DFT results

At the ωB97M-V//r2SCAN+rVV10 level, the etch step (*O)3Si(OH) + HF(g) + MeOH(g) → (*O)3SiF + CH3OH(g) + H2O(g) (HF replacing OH, with MeOH as the proton's relay) on a-SiO₂, surface OH number density = 4.1 per nm² (four-coordinate silicon site, initial bond distances to oxygen 1.59, 1.61, 1.64 and 1.65 Å, 1.45 nm² cell) (remark: not checked against measurements; one patch of a glass that a learned potential made; one site of one small amorphous model; the surface is metastable, as it has a lower form) shows a total adsorption energy of both molecules before reaction, negative if bound of -1.33 eV, an energy change of reaction, separated reactants to products after desorption of -0.11 eV, an energy of the separated products relative to the separated reactants, at the most favourable site found of -0.29 eV and an energy of the adsorbed products relative to the separated reactants, before desorption of -0.92 eV.